Computed values

Compound, Symmetry, System, Theory, DOS mass of holes mdh from G0W0 quasiparticle bands [m_0]
Tl2Si2O5, Pbcn, "start: r²SCAN, carriers: holes", "G₀W₀@r2SCAN, with spin-orbit coupling where it matters, at 300 K", 1.18
As1 Ga1 In1 P1, Pmm2, "start: r²SCAN, carriers: holes", "G₀W₀@r2SCAN, with spin-orbit coupling where it matters, at 300 K", 0.37